Calculated properties

Formula  Space group  Functional  Result
Ba5Zn2(BO3)4F2  C2/c  DFT (r2SCAN)  field gradient Vzz (Zn) -3.16 ×10²¹ V/m²; field gradient's asymmetry (Zn) 0.51; quadrupole coupling size (Zn) 9.33 MHz; highest NQR line (Zn) 2.68 MHz; field gradient Vzz (F) 1.18 ×10²¹ V/m²; field gradient's asymmetry (F) 0.23
GdSbAt6  C2  r²SCAN+rVV10  net moment 0.88 μB/atom